Calculated properties

LaPb$_2$TaO$_6$ (space group C2/m), +2.4% (001) biaxial strain, out-of-plane dimension fixed by MACE-MPA-0 (machine-learned potential) -> strain energy E$_s$ 14.03 meV/atom, mean in-plane stress (negative in compression) 5.594 GPa
VNbO$_2$F$_3$ (space group P$\bar{1}$) by r2SCAN -> maximum local spin moment 1.850 μ_B
ordered Ga$_{0.125}$Al$_{0.875}$N (space group P3m1) by PBE0@PBE -> calculated band-gap energy 5.35 eV
Ta2O5 (space group Pmmn), -0.5% biaxial strain in the (010) plane by PBE -> a-axis lattice constant 3.850 angstrom, lattice parameter b 13.18 angstrom, c lattice constant 3.886 angstrom, density 7.441 g/cm^3, mean nearest-neighbour (NN) spacing 1.933 angstrom, shortest Ta–neighbor distance in the first coordination shell 1.904 angstrom [measured: unstrained Ta2O5 (orthorhombic): density = 8.27 g/cm³]
SnZnSSe (space group P3m1) by vdW-DF2 -> m$_e$* 0.41 m₀
Sr (space group Im$\bar{3}$m) by r2SCAN -> density 2.619 g/cm^3, mean nearest-neighbour (NN) spacing 4.163 angstrom, a-axis lattice constant 4.807 angstrom, ⟨d⟩ from the Sr site to its 8 NNs 4.163 angstrom [measured: density = 2.52 g/cm³ (γ, bcc, high-temperature phase, actual measurement temperature unclear), a = 4.85 Å (γ, cI2)]
WTiGe$_2$ (space group Pmm2), [001] axis strained by -2.25%, remaining dimensions unchanged by r²SCAN+rVV10 -> DOS within ~0.2 eV of E$_F$ 0.386 states/eV per atom, average band velocity magnitude at E$_F$ 6.405 10⁵ m/s
LaYTi$_2$O$_6$ (space group P4/mmm) by SevenNet-0 (machine-learned potential) (remark: without LO-TO splitting) -> highest Γ-point phonon frequency 664 cm⁻¹
LaYAl$_2$O$_6$ (space group R32) by PBE (remark: doubtful: it includes the strain energy of another functional's geometry) -> E$_{form}$ -3.29 eV/atom
scheelite-type CaWO$_4$, (001) in-plane biaxial strain of -1% by PBE -> strain along the (001) plane normal 0.790 %
BiSbSe3, sheet, +1.5% biaxial strain in its plane by r²SCAN+D4 -> m$_e$* 0.13 m₀
ordered Cs$_{0.6}$Na$_{0.4}$Cl (space group P4/mmm) by HSE06@PBE -> calculated band-gap energy 5.60 eV